Simulation summary

Cd6S3Se2Te (P3m1) by r2SCAN => V/N 28.1 Å^3/atom